First-principles data

[GGA-PBE] hexagonal rhenium diboride(11-20) surface: work function Φ = 4.85 eV
[r²SCAN] YReSi(101) surface (Pnma): work function Φ = 2.98 eV
[r²SCAN] NbTc (Pm-3m), (100) surface: work function Φ = 3.24 eV
[r²SCAN] MoBe(111) surface (Cmcm): work function Φ = 4.81 eV
[r²SCAN] Cu3Al (I4/mmm), (112) surface: work function Φ = 4.88 eV
[r²SCAN] LuPtP (P-6m2), (0001) surface: work function Φ = 2.50 eV
[r²SCAN] MgOsSi (Pnma), (101) surface: work function Φ = 3.84 eV
[r²SCAN] WMoB(111) surface (Cmcm): work function Φ = 4.93 eV
[r²SCAN] CsCl-type ScAl(211) surface: work function Φ = 3.47 eV
[r²SCAN] Sc2OsRh(110) surface (Fm-3m): work function Φ = 4.14 eV
[r²SCAN] Ni2ZnAl2(11-20) surface (P-3m1), non-spin-polarized: work function Φ = 4.66 eV
[r²SCAN] L21 Ni2NbAl(110) surface, non-spin-polarized: work function Φ = 4.33 eV
[r²SCAN] MgPd2Al2(10-11) surface (P-3m1): work function Φ = 3.64 eV
[GGA-PBE] cubic Laves phase SrPd2(111) surface: work function Φ = 2.54 eV
[r²SCAN] C15 ThRu2(100) surface: work function Φ = 3.55 eV
[r²SCAN] B2 TiZn(110) surface (Pm-3m): work function Φ = 4.40 eV
[r²SCAN] LuRe2(111) surface (Fd-3m): work function Φ = 2.76 eV
[r²SCAN] VMo3(110) surface (P4/mmm): work function Φ = 4.60 eV
[r²SCAN] HfZn(110) surface (Pm-3m): work function Φ = 4.30 eV
[r²SCAN] Y3GaC(110) surface (Pm-3m): work function Φ = 2.30 eV
[r²SCAN] YHg(211) surface (Pm-3m): work function Φ = 3.44 eV
[r²SCAN] TiNbC2(10-14) surface (R-3m): work function Φ = 3.83 eV
[r²SCAN] Pd3B(001) surface (Pnma): work function Φ = 4.89 eV
[r²SCAN] Pd2ZnAl2(01-11) surface (P-3m1): work function Φ = 4.37 eV
[r²SCAN] beta-molybdenum monoboride(010) surface (Cmcm): work function Φ = 4.60 eV
[r²SCAN] Nb4Al(103) surface (I4/mmm): work function Φ = 4.02 eV